PBEsol run on GdSnO (space group C2/m) finished: mean distance between the tin site and the 3 closest atoms = 2.785 Å
r2SCAN+rVV10 run on BaSrSn₄As₄ (space group P2/m) finished: mean distance between the tin site and the 3 closest atoms = 2.800 Å